First-principles data

Zr₄CoP [P4/mcc, #124] was studied in r²SCAN, where its rate of change of the top mode's frequency with pressure equals 4.3 cm-1/GPa, its mode Grüneisen parameter γ(ω_max) equals 1.84, its minimum Grüneisen coefficient of vibrational modes with wavenumbers of at least 50 cm-1 equals 0.2 and its bulk modulus (K) equals 128 GPa.
Conduction electrons in silver bismuth sulphide [R-3m, #166] was studied in HSE06+SOC, where its S at carrier concentration 1e+18 cm⁻³ and T = 600 K equals -501 uV/K, its S at carrier concentration 1e+19 cm⁻³ and T = 600 K equals -334 uV/K, its S at carrier concentration 1e+20 cm⁻³ and T = 600 K equals -146 uV/K and its S at carrier concentration 1e+21 cm⁻³ and T = 600 K equals -54 uV/K.
CrTiWO6 [P42nm] (at 300 K) was studied in r2SCAN+U, where its phonon thermal conductivity in the a direction inside one 100 nm grain equals 5.8 W/(m K), its lattice contribution to the thermal conductivity along b within one grain of size 100 nm equals 5.8 W/(m K) and its grain-interior phonon thermal conductivity parallel to c at 100 nm grain size equals 5.2 W/(m K).
Within r²SCAN, Tb₃Si₂S₈I [C2/c, #15] is found to have a phonon cut-off frequency ν_max of 584 cm⁻¹, a frequency of the uppermost LO branch as q → 0 of 584 cm⁻¹, a DOS-weighted average phonon frequency ωav of 228 cm⁻¹, a Debye characteristic temperature from the first moment of the phonon spectrum of 437 K, a largest frequency gap in the phonon band structure of 104 cm⁻¹ and a phonon zero-point energy EZP of 42.3 meV/atom.